DFT results

| Formula | Case | Theory | Remark | Result |
|---|---|---|---|---|
| amorphous In-Ga-Zn oxide (In:Ga:Zn = 10:1:1) | O atom (bonded to 4 In; 3.53 Å from the defect) at interstitial H (charge +1; as a hydroxyl; nearest metals In at 2.5 Å, In at 2.6 Å, In at 2.8 Å, In at 2.9 Å and In at 2.9 Å) | DFT (r2SCAN) | such values missed their lab check; a learned potential made the glass; the structure isn't a minimum in HSE06; includes a lasting rearrangement of the glass; the sign means little, as η is near 1 | electric quadrupole coupling constant C_Q of the O-17 nucleus 2.41 MHz; electric field gradient asymmetry parameter 0.97 |
| low-density a-InGaZnO4 (ρ = 4.75 g/cm³) | O atom (bonded to 1 In, 1 Ga and 1 Zn; 2.64 Å from the defect) at an O vacancy (charge 0; the missing O was bonded to 2 In and 1 Ga; nearest metals Ga at 1.9 Å, In at 1.9 Å, In at 2.4 Å, Zn at 3.3 Å and Zn at 3.4 Å) | HSE06 on r²SCAN geometries | such values missed their lab check; a learned potential made the glass; the structure isn't a minimum in HSE06 | electric quadrupole coupling constant C_Q of the O-17 nucleus 5.17 MHz |
| amorphous InGaZnO_x (In/Ga/Zn molar ratio 1/3/6) | O atom (bonded to 4 Zn; 3.45 Å from the defect) at interstitial H (charge -1; as a hydroxyl; nearest metals Zn at 2.5 Å, Zn at 2.5 Å, Zn at 2.6 Å, Zn at 2.8 Å and Zn at 3.0 Å) | DFT (r2SCAN) | such values missed their lab check; a learned potential made the glass; it may ionize in a larger cell; metals trap two of the electrons, and in HSE06 such forms are almost never as stable as charge +1 | electric quadrupole coupling constant C_Q of the O-17 nucleus -2.47 MHz; electric field gradient asymmetry parameter 0.27 |
| amorphous InGaZnO_x (In/Ga/Zn molar ratio 4/2/3) | O atom (bonded to 2 In, 1 Ga and 1 Zn at 1.95 to 2.34 Å), defect-free, quenched sample 6 | r²SCAN with semicore states | such values missed their lab check; a learned potential made the glass | electric quadrupole coupling constant C_Q of the O-17 nucleus 2.23 MHz |
| non-crystalline In-Ga oxide of metal composition In:Ga = 1:5 | O atom (of a hydroxyl; neighbours Ga at 1.90 Å (which has 4 O), Ga at 1.93 Å (5 O); H at 0.997 Å; 1.0 Å from the defect) at an O vacancy holding two H (charge +2; as one H on metal and a hydroxyl; the missing O was bonded to 1 In and 3 Ga; nearest metals Ga at 1.9 Å, Ga at 2.2 Å, Ga at 2.3 Å, In at 2.5 Å and Ga at 3.6 Å) | DFT (r2SCAN) | such values missed their lab check; a learned potential made the glass | electric quadrupole coupling constant C_Q of the O-17 nucleus 6.93 MHz; electric field gradient asymmetry parameter 0.48 |
| non-crystalline Ga-Zn oxide of metal composition Ga:Zn = 2:1 | O atom (bonded to 1 Ga and 2 Zn; 3.52 Å from the defect) at an O vacancy holding one H (charge -1; as H on metal; the missing O was bonded to 2 Ga and 2 Zn; nearest metals Ga at 1.1 Å, Ga at 1.7 Å, Zn at 2.5 Å, Ga at 3.2 Å and Zn at 3.4 Å) | HSE06 on r²SCAN geometries | such values missed their lab check; a learned potential made the glass; metals trap two of the electrons, and in HSE06 such forms are almost never as stable as charge +1; includes a lasting rearrangement of the glass; the sign means little, as η is near 1 | electric quadrupole coupling constant C_Q of the O-17 nucleus -3.11 MHz |
| amorphous In-Ga-Zn oxide (In:Ga:Zn = 3:1:2) | O atom (bonded to 3 Ga at 1.86 to 1.93 Å), defect-free, quenched sample 3 | r²SCAN with semicore states | such values missed their lab check; a learned potential made the glass | electric quadrupole coupling constant C_Q of the O-17 nucleus 6.17 MHz |
| non-crystalline In-Zn oxide of metal composition In:Zn = 1:2 | O atom (bonded to 2 In and 2 Zn; 2.66 Å from the defect) at interstitial H (charge -1; as H on metal; nearest metals Zn at 1.6 Å, In at 2.3 Å, In at 2.5 Å, Zn at 2.8 Å and In at 3.1 Å) | HSE06 on r²SCAN geometries | such values missed their lab check; a learned potential made the glass; the structure isn't a minimum in HSE06; usually not the lowest form at this charge; includes a lasting rearrangement of the glass | electric quadrupole coupling constant C_Q of the O-17 nucleus 6.04 MHz |